α-quartz SiO$_{2}$, +1.5% uniaxial deformation along [0001] by Tersoff (force field) => energy relative to the unstrained cell 0.658 meV/atom, uniaxial stress, positive in tension 1.035 GPa
SrCa4O5 [C2/m], +1.6% biaxial strain in the (001) plane, other dimensions held by rigid-ion Morse (force field) => energy relative to the unstrained cell 5.711 meV/atom, mean in-plane stress, positive in tension 3.818 GPa
4H-SiC, (10$\bar{1}$0) plane strained biaxially by +3%, remaining dimensions unchanged by GFN1-xTB (tight binding) => energy relative to the unstrained cell 30.28 meV/atom, mean in-plane stress, positive in tension 13.46 GPa
orthorhombic Si$_{7}$C [Amm2], biaxially strained by -2% in the (010) plane by Tersoff (force field) => energy relative to the unstrained cell 8.749 meV/atom, mean in-plane stress, positive in tension -4.138 GPa
monoclinic Ba$_{2}$BiSbO$_{6}$ [C2/m], +2% uniaxial deformation along [100] by DFT-PBEsol => energy relative to the unstrained cell 3.016 meV/atom, uniaxial stress, positive in tension 3.083 GPa
ferroelectric orthorhombic HfO$_{2}$, uniaxial strain ∥ [010]: -3%, transverse dimensions constant by DFT-PBEsol => energy relative to the unstrained cell 13.18 meV/atom, uniaxial stress, positive in tension -12.38 GPa
RbMgCl3 [Pm-3m], +0.5% biaxial strain in the (110) plane by WC => energy relative to the unstrained cell 0.267 meV/atom, mean in-plane stress, positive in tension 0.317 GPa
monoclinic SrMg$_{3}$SnN$_{4}$ [Cm], biaxially strained by +2.25% in the (001) plane by rMS-RPBEl => energy relative to the unstrained cell 6.144 meV/atom, mean in-plane stress, positive in tension 3.061 GPa
tetragonal Ba$_{4}$Se$_{3}$Te [I4/mmm], +1% uniaxial deformation along [110] by DFT-PBEsol => energy relative to the unstrained cell 0.494 meV/atom, uniaxial stress, positive in tension 0.431 GPa
MgO [Fm-3m], +3.6% biaxial strain in the (110) plane, other dimensions held by PET-OMat-S (machine-learned potential) => energy relative to the unstrained cell 27.73 meV/atom, mean in-plane stress, positive in tension 11.89 GPa
tetragonal InAlSb$_{2}$ [P$\bar{4}$m2], biaxially strained by +2% in the (001) plane by DFT-PBEsol => energy relative to the unstrained cell 4.892 meV/atom, mean in-plane stress, positive in tension 1.292 GPa
monoclinic CdZn$_{3}$W$_{4}$O$_{16}$ [P2], biaxially strained by -1% in the (100) plane by PET-MAD-S 1.6 (machine-learned potential) => energy relative to the unstrained cell 1.469 meV/atom, mean in-plane stress, positive in tension -2.167 GPa